First-principles data

| formula | case | functional | remark | result |
|---|---|---|---|---|
| O-O dimer formed by self-trapped holes (peroxide, defect charge +2) in a-InGaZnO<sub>4</sub> prepared at a cooling rate of 270 K/ps | on atoms within a few Å of an O site at the top of the valence band, originally bonded to Zn at 1.84 Å, Ga at 1.89 Å, Zn at 1.92 Å | DD-PBE0 | a learned potential made the glass; not checked against measurements, and a related check on crystals missed; a single hole may be bound too weakly; one site in one model | U_eff -0.09 eV |
| interstitial H near the interface of nitrided SiO2 on 4H-SiC(11-20) | 1.5 Å into the 4H-SiC from interface 2, bonded to 1 N at charge +1, bonded to 2 Si at charge -1 | HISS | one site in one model; its depth differs with its charge; the same calculation in HSE06 missed its lab check | effective correlation energy U_eff at charge state 0 0.19 eV |